First-principles data

| formula | symmetry | system | method | remark | substitution energy [eV] |
|---|---|---|---|---|---|
| Sc3Zn9Al2 | C2/m | Lu substituting for Sc (12-fold site), 1 in 6 | SOGGA | doubtful: it includes the strain energy of another functional's geometry | -0.11 |
| half-Heusler ZrPdGe | F-43m | Nb substituting for Zr, 1 in 8 | DFT-LDA | doubtful: it includes the strain energy of another functional's geometry | 2.01 |
| Y4Se3O2 | C2/m, monoclinic | Te_Se center (6-fold site), substitution level 1/9 | PET-OMat-S (machine-learned potential) | - | 1.43 |
| zinc metasilicate (ZnSiO3) | Ibam, orthorhombic | Sb_Si center, substitution level 1/8 | r2SCAN+rVV10 | doubtful: it includes the strain energy of another functional's geometry | 6.10 |
| V2Pt3 | I4/mmm | Pd substituting for Pt (next to 8 Pt and 4 V), 1 in 15 | GGA-PBEsol | - | 0.37 |
| TiSiC2 | P63mc | In substituting for Si, 1 in 8 | r2SCAN+rVV10 | doubtful: it includes the strain energy of another functional's geometry | 3.28 |
| SrLaAuSTe2 | Cmcm, orthorhombic | K_Sr center, substitution level 1/6 | optB88-vdW | doubtful: it includes the strain energy of another functional's geometry | 2.19 |
| L10 VRh | - | Ru_V center, substitution level 1/16 | DFT-LDA | doubtful: it includes the strain energy of another functional's geometry | 0.26 |
| Fe-Ir-Zn compound FeIr2Zn | P4/mmm, tetragonal | Al_Zn center, substitution level 1/8 | GGA-PBEsol | - | -1.21 |
| chromium (Cr) | Pm-3n, cubic | Na_Cr center (12-fold site), substitution level 1/32 | optB88-vdW | doubtful: it includes the strain energy of another functional's geometry | 4.72 |
| manganese nickel phosphide (MnNi5P) | P4/mmm, tetragonal | Cu_Ni center (11-fold site), substitution level 1/20 | BEEF-vdW | doubtful: it includes the strain energy of another functional's geometry | 0.55 |
| dititanium carbide (Ti2C) | I41/amd, tetragonal | Mg_Ti center, substitution level 1/16 | GGA-PBEsol | - | 2.10 |
| chromium gallium aluminum oxide (CrGa2AlO6) | R3, rhombohedral | Pt_Cr center, substitution level 1/4 | HSE | doubtful: it includes the strain energy of another functional's geometry | 6.66 |
| TaNbCN | P3m1, trigonal | Pb_Ta center (next to 6 C), substitution level 1/12 | PET-OMAD-S (machine-learned potential) | - | 8.41 |
| tin germanide (SnGe) | P-4m2, tetragonal | Sb_Sn center (site 1 of 2), substitution level 1/16 | HSE | doubtful | 0.31 |
| chalcopyrite CuInS2 | I-42d | Hf substituting for In, 1 in 8 | GGA-PBEsol | - | -0.88 |
| Ca-Mg-Al compound Ca2MgAl3 | R-3m, rhombohedral | Sn_Al center, substitution level 1/24 | HSE | - | -0.48 |
| LuGe2TaO8 | I-4, tetragonal | S_O center (site 2 of 2), substitution level 1/16 | r2SCAN+rVV10 | - | 4.51 |
| In2Ga2PAs3 | C2, monoclinic | Te_As center (site 1 of 2), substitution level 1/12 | r²SCAN | doubtful | 0.86 |
| Ru2NiAg | Cmmm | In substituting for Ag, 1 in 9 | MACE-MPA-0 (machine-learned potential) | - | -0.74 |
| V4ZnGeC2 | P-6m2, hexagonal | S_C center, substitution level 1/8 | mBEEF | doubtful: it includes the strain energy of another functional's geometry | 1.23 |
| La5Ag2Sn | I4/mcm | Y substituting for La (12-fold site), 1 in 20 | PET-MAD-S 1.6 (machine-learned potential) | - | 0.10 |
| Y-Sc-Cu compound YSc3Cu4 | P4/mmm, tetragonal | Ta_Sc center (site 3 of 3), substitution level 1/12 | r²SCAN | - | 1.17 |
| thallium cadmium zirconium fluoride (TlCdZrF7) | Cmcm, orthorhombic | Zn_Cd center, substitution level 1/4 | DFT-LDA | doubtful: it includes the strain energy of another functional's geometry | -0.41 |